Formula & Symmetry & Method & Result \\
\hline
M'-LuTaO4 & P2/c & r2SCAN & mean phonon frequency (Lu) 129 cm-1; mean phonon frequency (Ta) 187 cm-1; mean phonon frequency (O) 463 cm-1 \\
BiCuS & P1 & r2SCAN & mean phonon frequency (Bi) 71 cm-1; mean phonon frequency (Cu) 113 cm-1; mean phonon frequency (S) 238 cm-1 \\
KLi4Pd3F12 & Im-3 & r2SCAN & mean phonon frequency (K) 155 cm-1; mean phonon frequency (Li) 324 cm-1; mean phonon frequency (Pd) 195 cm-1; mean phonon frequency (F) 294 cm-1 \\
La3YS6 & R-3 & r²SCAN+rVV10 & mean phonon frequency (La) 111 cm-1; mean phonon frequency (Y) 150 cm-1; mean phonon frequency (S) 213 cm-1 \\
orthorhombic strontium scandate & Pnma, #62 & r2SCAN & mean phonon frequency (Sr) 159 cm-1; mean phonon frequency (Sc) 281 cm-1; mean phonon frequency (O) 402 cm-1 \\
rhombohedral yttrium sulfate & R3̄c, #167 & r2SCAN & mean phonon frequency (Y) 192 cm-1; mean phonon frequency (S) 704 cm-1; mean phonon frequency (O) 495 cm-1 \\
orthorhombic Cu₃Ba₂O₅ & Cmmm, #65 & r2SCAN & mean phonon frequency (Ba) 109 cm-1; mean phonon frequency (Cu) 211 cm-1; mean phonon frequency (O) 347 cm-1 \\
triclinic Al₁₁O₁₅N & P1, #1 & r2SCAN & mean phonon frequency (Al) 443 cm-1; mean phonon frequency (O) 528 cm-1; mean phonon frequency (N) 695 cm-1 \\
trigonal Ca₃TeSe₂ & P3̄m1, #164 & r²SCAN+rVV10 & mean phonon frequency (Ca) 173 cm-1; mean phonon frequency (Te) 100 cm-1; mean phonon frequency (Se) 125 cm-1 \\
cubic WMgSrBaO₆ & F4̄3m, #216 & r2SCAN & mean phonon frequency (Ba) 121 cm-1; mean phonon frequency (Sr) 101 cm-1; mean phonon frequency (Mg) 328 cm-1; mean phonon frequency (W) 197 cm-1; mean phonon frequency (O) 416 cm-1 \\
zinc-blende magnesium sulfide & - & r2SCAN & mean phonon frequency (Mg) 260 cm-1; mean phonon frequency (S) 239 cm-1 \\
orthorhombic Sr₄NF₅ & Immm, #71 & r2SCAN & mean phonon frequency (Sr) 142 cm-1; mean phonon frequency (N) 351 cm-1; mean phonon frequency (F) 230 cm-1 \\